First-principles data

TiRuNiZn (space group Pmmm, orthorhombic); PET-OMat-S (machine-learned potential); cell volume per atom: 13.3 Å^3/atom
Sc2AlN3 (space group P-3m1); PBEsol; cell volume per atom: 10.2 Å^3/atom
SrZnWO5 (space group C2/c, monoclinic); HSE06; calculated direct gap Eg,dir: 4.083 eV
Sn4SSeTe2 (space group R-3m, rhombohedral), at 3 GPa; r2SCAN; cell volume per atom: 27.4 Å^3/atom
LiCa2NS (space group P4/mmm, tetragonal); PET-MAD-S 1.6+D3(BJ) (machine-learned potential); modulus of rigidity (Hill average): 55.20 GPa; Hill-averaged Young's modulus: 131.2 GPa; c11: 173.1 GPa; c12: 37.94 GPa; c13: 19.80 GPa; c33: 137.1 GPa
TiTa2Si6 (space group C222, orthorhombic); PBEsol; intrinsic resistivity at 300 K: 12.7 uOhm cm
ilmenite-type ZnGeO3 (space group R-3), -2.4% biaxial strain in the (0001) plane; r2SCAN; cell volume per atom: 9.6 Å^3/atom
lithium hexafluorotitanate (space group Fm-3m, cubic); HSE06; calculated direct gap Eg,dir: 7.205 eV; median photon energy of the optical transitions: 11.55 eV
Ag4CuAl5 (space group P4/mmm, tetragonal); AM05; density of states N(E) averaged over approximately EF ± 0.2 eV: 0.370 states/eV per atom
Rb2AuBi (space group Cmcm, orthorhombic); PET-OMat-S (machine-learned potential) (remark: without LO-TO splitting); highest optical phonon frequency at Γ: 138 cm-1
CaZn3SeTe3 (space group R3m, rhombohedral); LDA; calculated energy gap: 1.35 eV
GaAl3B2P6 (space group P3m1, trigonal); PET-OMAD-S (machine-learned potential); modulus of rigidity (Hill average): 52.65 GPa; Hill-averaged Young's modulus: 133.9 GPa; c11: 164.4 GPa; c12: 60.31 GPa; c13: 53.42 GPa; c33: 222.4 GPa
Sc2SbBi (space group P63/mmc, hexagonal), at 2 GPa; r2SCAN+SOC; density of states N(E) averaged over approximately EF ± 0.2 eV: 0.207 states/eV per atom
ZnS (space group P63mc), +3% biaxial strain in the (0001) plane, other dimensions held; HSE06; calculated energy gap: 3.01 eV [measured: unstrained ZnS (phase not stated): band gap = 3.7 eV (0 K)]
Nb3CN2 (space group I4/mmm, tetragonal); r2SCAN; cell volume per atom: 11.0 Å^3/atom
Ag2CuZn (space group P4mm); PBEsol; cell volume per atom: 14.5 Å^3/atom
Zr3TiCo4Si4 (space group I4mm, tetragonal); SCAN; density of states N(E) averaged over approximately EF ± 0.4 eV: 0.621 states/eV per atom
ScAgTe2 (space group P-3m1, trigonal); BEEF-vdW; cell volume per atom: 27.5 Å^3/atom
Y2In2GaN5 (space group R-3m, rhombohedral); HISS; average electron effective mass: 0.22 m_0
Cs2LaBiSe4 (space group P2/m); TPSSh; calculated direct gap Eg,dir: 2.562 eV
Ti2W3 (space group R-3m, rhombohedral), +1% isotropic strain within the (0001) plane; EAM (force field); lowest zone-centre optic mode frequency (negative when imaginary): 126.2 cm-1
TiHf2Ge6 (space group C222, orthorhombic); optPBE-vdW; density of states N(E) averaged over approximately EF ± 0.4 eV: 0.449 states/eV per atom
Ge3SnTe4 (space group I-42m, tetragonal); LDA; density of states N(E) averaged over approximately EF ± 0.2 eV: 0.450 states/eV per atom
TlInCd2F4Cl2 (space group I4mm, tetragonal), at 4 GPa; r2SCAN (remark: doubtful: two programs disagree under PBEsol); static εr: 24.7